Within rev-vdW-DF2//r2SCAN+rVV10, the reaction O(surface) + 2 HCl(g) → 2 Cl(surface) + H2O(g) on reorganized form of the bare monoclinic HfO2 (001) facet after removal of 0.9 O/nm² and addition of 2 Cl in place of each (1.05 nm² cell) (remark: not checked against measurements) is found to have a ΔEr averaged over coverage from 0 to this value of -2.70 eV.
Within r2SCAN, the 6 Zn atoms in amorphous mixed oxide of indium, gallium and zinc in the atomic proportions 10:1:1 (defect-free, quenched sample 4) (remark: such values missed their lab check; a learned potential made the glass) is found to have a mean absolute C_Q(⁶⁷Zn) (all sites) of 19.6 MHz and a site-averaged magnitude of the ⁶⁷Zn NMR quadrupolar coupling C_Q (4 sites with 4 O in the first coordination shell) of 19.6 MHz.
Within r2SCAN+rVV10//rev-vdW-DF2, the dissociation of adsorbed AlHI into adsorbed AlI and H on Mo(110) (remark: the same calculation in rev-vdW-DF2 missed its lab check; an adsorbate has partly split) is found to have a transition-state energy relative to the adsorbed reactant of 0.00 eV.
Within transition-state theory on HSE06-D3(BJ)//r2SCAN+rVV10, the reaction [CHO2]* + Hf(NMe2)4 → NMe2* + [CHO2]Hf(NMe2)3 (Hf(NMe2)4 = tetrakis(dimethylamido)hafnium) at a full inhibitor layer of HCOOH (bound by HCOOH + NH2* → CHO2* + NH3; 4.3 per nm²), less one molecule per cell, on a-Si3N4 with 4.3 NH2/nm² and 4.3 NH/nm² (1.16 nm² cell, gas at 10 Pa) (remark: not checked against measurements; an unconfirmed saddle; its edge-sharing tetrahedra may be unusually reactive; one patch of a glass that a learned potential made; the slab has a lower form; with estimated vibrations) is found to have a log10(net TOF / s⁻¹) at 150 °C, without competing reactions of -6.3, a log10(net TOF / s⁻¹) at 250 °C, without competing reactions of -6.2 and a log10(net TOF / s⁻¹) at 350 °C, without competing reactions of -6.1.
Within ωB97M-V/SMD//B3LYP-D4, Al-O bond scission in Al(OH)2(H2O)-OSi(OH)3 (Al silicate cluster model) by aqueous HF in the presence of H3O⁺ (3 further explicit waters, etchant at 1 mol/L, its parts already together, a path on which the metal first binds the new group) (remark: this method missed its lab check; includes the metal's uptake of water; the metal may hold too few waters; forms with a further bridge, which can be much lower, were left out) is found to have an electronic energy of the pre-reaction complex with respect to the separated reactants of -106.3 kJ mol⁻¹, an electronic energy ΔE of transition state 1 (hydrogen transfer and Al–F bond formation) referenced to the free reactants of -88.4 kJ mol⁻¹, an electronic energy of intermediate I1 (bond retained, non-aqua ligand newly attached to the metal) measured from the separated-reactant limit of -188.9 kJ mol⁻¹, an electronic energy change from the isolated reactants to transition state 2 (2 transfers of hydrogen) of -135.0 kJ mol⁻¹, an electronic energy of the second intermediate (bond intact, new non-water ligand on the metal) relative to separated reactants of -152.0 kJ mol⁻¹ and a third-step (Al–O bond scission) transition-state electronic energy relative to the reactants at infinite separation of -113.9 kJ mol⁻¹.
Within r2SCAN-D4//ωB97X-D3(BJ), neutral loss of NH2 on electron ionization of gaseous SnH2(NH2)2 (products: SnH2(NH2)⁺ + NH2 + 2 e⁻) (remark: not checked against measurements) is found to have a thermodynamic threshold (T = 0 K) of 9.91 eV.
An O atom (bonded to 4 In; 3.41 Å from the defect) at interstitial H (charge -1; as H on metal; nearest metals In at 1.9 Å, In at 2.1 Å, In at 3.6 Å, In at 3.7 Å and In at 3.8 Å) in non-crystalline In-Zn oxide of metal composition In:Zn = 2:1 was studied in r2SCAN (remark: such values missed their lab check; a learned potential made the glass; usually not the lowest form at this charge), where its ¹⁷O quadrupolar coupling constant C_Q equals 2.39 MHz and its ηQ equals 0.57.
Ca2MgPd2 in Immm, orthorhombic was studied in RPBE (remark: not checked against measurements), where its combined area of the spin-up and spin-down Fermi surfaces equals 20.5 Å⁻², its mean Fermi velocity vF equals 7.34 ×10⁵ m/s and its N(EF) equals 0.444 states/(eV atom).
Within harmonic transition-state theory on rev-vdW-DF2, cyclo[CCHCHCHCHCH]* → cyclo[CCCHCHCHCH]* + H* on Ru(10-11) (remark: this method missed its lab check on barriers) is found to have a log10 of the forward rate constant in s⁻¹ at 200 °C of 9.3, a log10 of the forward rate constant in s⁻¹ at 300 °C of 10.0, a log10 of the forward rate constant in s⁻¹ at 400 °C of 10.5 and a log10 of the site-normalized backward rate constant in s⁻¹ at unit coverages, 300 °C of 7.1.
Within ωB97M(2)//PBE0-D3(BJ), the gas-phase reaction Sn(NiPr2)4 → Sn(NHiPr)(NiPr2)3 + propene (remark: not checked against measurements) is found to have a heat of reaction at 298 K (ΔH, negative if exothermic) of 27.7 kJ mol⁻¹.
Within r2SCAN+rVV10 + harmonic transition-state theory on rescaled r2SCAN geometries and vibrations, O migration by the interstitial mechanism in Os in P63/mmc (in the fastest direction, along [001], under 1 bar each of H2O and H2, as if the solution stayed dilute and no compound formed) (remark: the same calculation in r2SCAN missed its lab check on diffusivities; reaching this path from the most stable site may cost more) is found to have a base-10 logarithm of the permeability in atoms per meter per second at 100 °C of -66.1, a base-10 logarithm of the permeability in atoms per meter per second at 400 °C of -27.7 and a base-10 logarithm of the permeability in atoms per meter per second at 800 °C of -9.8.
Within HSE06 on r2SCAN geometries, a Ga atom (bonded to 4 O; to 5 O without the defect; 3.14 Å from the defect) at an O vacancy (charge 0; the missing O was bonded to 1 In, 1 Ga and 2 Zn; nearest metals Zn at 1.4 Å, Zn at 1.7 Å, In at 2.3 Å, Ga at 2.7 Å and Ga at 3.1 Å) in InGaZnO4 (amorphous, quench rate = 3 K/ps) (remark: such values missed their lab check; a learned potential made the glass; includes a lasting rearrangement of the glass) is found to have a quadrupole interaction constant C_Q of the ⁷¹Ga nucleus of 16.9 MHz.